{"formula": "Ge(111), with one H on each top Ge atom, after replacing 0.8 H per nm² by F", "case": "1.25 nm² cell", "xc": "r2SCAN+rVV10", "remark": "this method missed its lab check on level shifts", "shift of the vacuum level from the unmodified surface (against the potential deep in the slab) [eV]": 0.31}
{"formula": "gallium zinc oxide (amorphous, 5 Ga per 1 Zn)", "case": "O atom (bonded to 3 Ga; 3.76 Å from the defect) at interstitial H (charge +1; as a hydroxyl; nearest metals Ga at 2.4 Å, Ga at 2.4 Å, Ga at 2.8 Å, Zn at 2.9 Å and Ga at 3.0 Å)", "xc": "r2SCAN", "remark": "such values missed their lab check; a learned potential made the glass", "quadrupole coupling C_Q of ¹⁷O [MHz]": 5.32, "field-gradient asymmetry η": 0.30}
{"formula": "oxidation of the Al–N bond in the AlN cluster model Al(OH)₂(H₂O)-NH₂ by Br₂ in aqueous solution", "case": "multistep oxidation in 1 M etchant with 3 extra explicit solvent waters", "xc": "ωB97M-V/C-PCM//B3LYP-D4", "remark": "this method missed its lab check; the metal has fewer neighbors than in many solids, so may react far more easily than its film; the metal may hold too few waters; ωB97M-V's barriers on metals are below measured ones", "Gibbs energy barrier at 25 °C (largest rise from the reactants or any minimum reached first) [kJ/mol]": 91.3, "log10 of the Eyring rate per bond in s⁻¹ (25 °C, 1 mol/L of etchant)": -3.2}
{"formula": "indium zinc oxide (amorphous, 2 In per 1 Zn)", "case": "O atom (bonded to 3 In and 1 Zn; 2.95 Å from the defect) at an O vacancy with one H 2.7 Å away (charge -1; as H on metal; the missing O was bonded to 3 In and 1 Zn; the metals nearest to the vacant site are In at 1.5 Å, In at 2.1 Å, Zn at 2.2 Å, In at 2.4 Å and In at 3.7 Å)", "xc": "HSE06 on r2SCAN geometries", "remark": "such values missed their lab check; a learned potential made the glass; it may ionize in a larger cell; metals trap two of the electrons, and in HSE06 such forms are almost never as stable as charge +1", "quadrupole coupling C_Q of ¹⁷O [MHz]": 2.58}
{"formula": "m-HfO₂", "case": "N_{O}-Liᵢ, charge -1, spin 1/2, on the O site with 4 Hf at a mean 2.20 Å, about C1 symmetry, nucleus: O with 1 Li at 2.03 Å and 4 Hf at 2.14 to 2.30 Å, 3.93 Å from the atom with the most spin", "xc": "HSE06", "remark": "this charge is never the stable one", "net p spin on the atom (in its PAW sphere) [electrons]": 0.012}
{"formula": "amorphous In-Ga-Zn oxide (In:Ga:Zn = 2:3:1)", "case": "Ga atom (bonded to 5 O; 3.22 Å from the defect) at interstitial H (charge -1; as a hydroxyl; nearest metals Ga at 2.5 Å, In at 2.7 Å, Ga at 2.9 Å, In at 2.9 Å and Ga at 3.1 Å)", "xc": "r2SCAN", "remark": "not checked against measurements; a learned potential made the glass; metals trap two of the electrons, and in HSE06 such forms are almost never as stable as charge +1; without the cell's charged background, about 0.2 eV higher per unit of positive charge; with the core hole its sign may differ", "initial-state Ga 1s binding-energy shift (relative to its element's mean in the defect-free film) [eV]": 0.03, "initial-state Ga 1s binding-energy shift (relative to the same atom without the defect) [eV]": 0.00}
{"formula": "O_i point defect near the interface of a-HfO₂ on a-SiO₂", "case": "within amorphous HfO₂, 5.3 Å off interface 1, attached to 2 O in charge state q = +2, to 3 Hf in charge state q = -2", "xc": "TASK", "remark": "one site in one model; shallow levels aren't counted; the defect moves or rebonds away from this site", "stable charge with the Fermi level at the VBM of amorphous HfO2 [e]": 2, "stable charge with the Fermi level at the CBM of amorphous HfO2 [e]": -2}
{"formula": "Cl-covered Au(111) at a coverage of 1.1 Cl atoms/nm², starting from the clean surface", "case": "reaction HCl(g) → Cl(surface) + 1/2 H2(g), cell area 0.87 nm²", "xc": "rev-vdW-DF2//r2SCAN+rVV10", "remark": "r2SCAN+rVV10 missed its lab check", "mean reaction energy (from zero up to this coverage) [eV]": -0.19}
{"formula": "the reaction Sc(N(CH3)2)3(g) + 3 SiH2I2(g) → ScSi(s) + 2 SiHI3(g) + 3 CH3NCH2(g) + 7/2 H2(g)", "xc": "ωB97M(2) with measured sublimation enthalpies and rev-vdW-DF2's formation energy of the solid", "remark": "the same calculation in ωB97M-V missed its lab check", "reaction enthalpy at 298 K [eV]": 2.10}
{"formula": "amorphous In-Ga-Zn oxide (In:Ga:Zn = 3:1:1)", "case": "O atom (bonded to 2 In and 1 Ga; 2.76 Å from the defect) at interstitial H (charge -1; as H on metal; nearest metals Zn at 1.7 Å, In at 1.8 Å, Zn at 2.8 Å, Ga at 3.1 Å and In at 3.2 Å)", "xc": "r2SCAN", "remark": "not checked against measurements; a learned potential made the glass; usually not the lowest form at this charge; without the cell's charged background, about 0.2 eV higher per unit of positive charge; with the core hole its sign may differ", "initial-state O 1s binding-energy shift (relative to its element's mean in the defect-free film) [eV]": 0.05, "initial-state O 1s binding-energy shift (relative to the same atom without the defect) [eV]": -0.33}
{"formula": "cubic diamond (C)", "case": "Hf_{C}, charge -1, spin 1/2, about D2d symmetry, nucleus: C with 4 C at 1.54 Å, 5.28 Å from the atom with the most spin, mean of 8 alike", "xc": "r2SCAN on HSE06 geometries", "remark": "in a test radical the isotropic part was over 25% off the all-electron value", "isotropic ¹³C hyperfine coupling a [MHz]": 7.62, "axial ¹³C hyperfine coupling b (A∥ = a + 2b) [MHz]": 0.14}
{"formula": "InP(110) slab, initially bare, with I surface coverage of 8.2 atoms per square nanometre", "case": "cell area 1.47 nm²", "xc": "HSE06//r2SCAN+rVV10", "remark": "a rebuilt layer, which a real surface needn't reach; r2SCAN+rVV10 missed its lab check on level shifts", "highest occupied level of the slab's upper half (relative to vacuum) [eV]": -6.99, "lowest unoccupied level of the slab's upper half (relative to vacuum) [eV]": -5.43}
{"formula": "amorphous GeO2", "case": "reaction Ge-O + CH3OH → Ge-OCH3 + H-O of one molecule with one Ge-O bond, at one 1.77 Å bond picked for a low transition state, with the attacked Ge bonded to 4 O, and the leaving O to 2 Ge at an angle of 124° to the bond", "xc": "r2SCAN+rVV10", "remark": "this method missed its lab check on reaction energies; a learned potential made the glass", "free energy of reaction (each gas at 1 bar, 25 °C) [eV]": -0.10, "free energy of reaction (each gas at 1 bar, 400 °C) [eV]": 0.53, "free energy of reaction (each gas at 1 bar, 900 °C) [eV]": 1.32}
{"formula": "In-Ga-Zn oxide (amorphous, 1:4:1 metal atomic ratio)", "case": "non-defective", "xc": "LAK on r2SCAN geometries", "remark": "such values missed their lab check, which had only other elements; a learned potential made the glass", "mean size of the quadrupole coupling C_Q of ¹¹⁵In (mean over 8 quenched samples) [MHz]": 197, "mean size of the quadrupole coupling C_Q of ¹¹⁵In (lowest of 8 quenched samples) [MHz]": 166, "mean size of the quadrupole coupling C_Q of ¹¹⁵In (highest of 8 quenched samples) [MHz]": 224, "scatter (1σ) of the mean size of the quadrupole coupling C_Q of ¹¹⁵In (over 8 quenched samples) [MHz]": 21}
{"formula": "reaction SiCl₄* → SiCl₃* + Cl* on Si-terminated tetragonal MoSi₂(112) precovered with 1.8 C₆H₆ per nm²", "case": "A = 1.65 nm²", "xc": "harmonic transition-state theory on RPBE//rev-vdW-DF2", "remark": "may be too fast, as any rise to the separated fragments isn't counted", "log10 of the reaction probability per collision from the gas (300 °C, if the layer doesn't block it)": -15.9}
{"formula": "Ti-doped polar orthorhombic ZrO₂ (Pca2₁) with Ti on 12.5% of cation sites", "case": "(001) thin film, in-plane biaxial strain +2%, one Zr₂₈Ti₄O₆₄ quasirandom supercell, homogeneous ferroelectric switching along the polar/spacer layer-exchange path", "xc": "PBEsol", "remark": "not checked against measurements", "energy of the reversed state relative to the start, with the dopants left in place [meV per formula unit]": -3.8, "spontaneous polarization (half the charge switched along c) [μC/cm²]": 36.7}